| Formula | Space group | Case | Method | Remark | Result |
|---|---|---|---|---|---|
| gaseous SiMeI2⁺ | - | singlet, cation of: diiodo(methyl)silicon | ωB97X-D3(BJ) | - | zero-point energy 1.067 eV; lowest harmonic wavenumber 38 cm-1; highest harmonic wavenumber 3179 cm-1 |
| CrOF2 → CrF2 + O (gas phase) | - | - | r2SCAN-D4//ωB97X-D3(BJ) | not checked against measurements | bond dissociation energy at 0 K 5.40 eV |
| α-cristobalite SiO2(101) with 4.9 single silanols per nm² | - | reaction O-SiMe2(NMe2)* + N2O → O-SiMe(NMe2)(OMe)* + N2 (oxidant's insertion; following O-H* + SiMe2(NMe2)2 → O-SiMe2(NMe2)* + HNMe2; the grafted Si is bonded to one O of the surface), 1.63 nm² cell | RPBE//r2SCAN+rVV10 | not checked against measurements | activation barrier (from the adsorbed state) 2.80 eV; transition-state energy (relative to the separated reactants) 2.91 eV; reverse barrier (from the adsorbed products) 5.30 eV; overall barrier (largest rise from any state to a later one, desorption included) 2.91 eV |
| the gas-phase dissociative ionization e⁻ + GeCl2(NEtMe) → GeCl2⁺ + NEtMe + 2 e⁻ | - | - | ωB97M-V//ωB97X-D3(BJ) | not checked against measurements | thermochemical threshold energy at 0 K 11.25 eV |
| a-Ta2O5 (4.7 OH/nm²) | - | reaction O-H* + Ru(EtCp)2 → O-Ru(EtCp)* + EtCpH (Ru(EtCp)2 = bis(ethylcyclopentadienyl)ruthenium) at a full inhibitor layer of (dimethylamino)trimethylsilane (bound by SiMe3(NMe2) + H* → SiC3H9* + C2H7N; 3.9 per nm²), less one molecule per cell,, lateral cell area 1.27 nm², under 10 Pa of gas | transition-state theory on rev-vdW-DF2//r2SCAN+rVV10 | not checked against measurements; crowded by its periodic images; one patch of a glass that a learned potential made; the slab has a lower form; with estimated vibrations | Arrhenius activation energy of the reaction from the adsorbed state (250 °C) 2.61 eV; log10 of the rate constant of the reaction from the adsorbed state in s⁻¹ (250 °C) -13.1 |
| clean NiSi(010) surface (indexed in Pnma with b as the shortest axis) | - | surface Si atom (bonded to 4 Ni and Si, and to C of the adsorbate; 0.1 Å above the adsorbate-free surface's top heavy atom) beside reacted CF2 (split into CF (on Ni and Si) and F (on Si)), coverage = 0.89/nm2 | r2SCAN ΔSCF on r2SCAN+rVV10 geometries | its lab check passed, but had no case like this; the thin slab distorts; the surface is metastable, as it has a lower form; other products may be lower | core-level Si 2p3/2 binding energy (from the Fermi level, calibrated to one measured line) 99.20 eV; core-level Si 2p3/2 binding-energy shift (relative to the substrate's own line) -0.36 eV; initial-state part of the Si 2p3/2 shift (relative to the substrate's own line) -0.40 eV; final-state (screening) part of the Si 2p3/2 shift (relative to the substrate's own line) 0.04 eV |
| molecular O2 trapped interstitially in an amorphous In/Ga/Zn oxide, In:Ga:Zn = 5:1:6 | - | at the edge of a void, where it stays an S = 1 O2 molecule at net charge 0, neither O attached to a metal atom | DFT-HSE06 | a learned potential made the glass; not checked against measurements, and a related check on crystals missed; one site in one model | transition level below conduction band (0/-1) 0.78 eV |
| reaction AlCl3* + ScI3* → AlCl3I* + ScI2* on the Al/Sc-terminated Al3Sc(111) surface | - | - | optB88-vdW//rev-vdW-DF2 | this method puts whole depositions too far uphill | reaction energy (each species adsorbed separately) 1.29 eV |
| Ti at the coincidence interface between Rh(111) and Ti-terminated TiN(111) | - | 1 solute per 1.00 nm², 16:13 surface unit cell match, twist angle 13.9°, TiN strain -0.4% and -0.4% | DFT-r2SCAN | this method missed its lab check; an idealized interface, with no sites tried inside the TiN; the conductor would break within itself first | Rice-Wang change in the work of separation per solute atom (negative if embrittling) (solute on the Rh fracture surface) -0.50 eV; change in the work of separation per area (solute on the Rh fracture surface) -0.08 J/m² |
| HfO2 in the tetragonal P42/nmc phase with 3.12% lutetium and 3.12% niobium substitution on the cation sublattice | - | fully relaxed, single Hf30LuNbO64 SQS | r2SCAN+rVV10 | - | mean Born effective charge of Lu 3.94 e; mean Born effective charge of Hf 5.29 e; mean Born effective charge of Nb 5.98 e; mean Born effective charge of O -2.63 e |
| iridium silicide (IrSi) | Pnma | V_Ir center | r2SCAN + transition-state theory with r2SCAN vibrations | this method missed its lab check on diffusion in compounds; the perfect crystal would probably distort at 0 K; a lower path may exist; the crystal distorts easily, so it may depend on the cell | log10 of the defect's own diffusion coefficient in cm²/s at 300 °C (along a) -27.8 |
| Ru | P63/mmc | free-standing 0.7 nm thick (10-10) film, 6 atomic layers, both faces Ru-terminated and cut 0.78 Å above the next layer, with 8.7 H atoms/nm² adsorbed in an ordered layer on the top face | DFT-r2SCAN | this method missed its lab check on elements' work functions; magnetic here, unlike the bulk, perhaps spuriously | work function (mean of the top and bottom faces) 5.13 eV |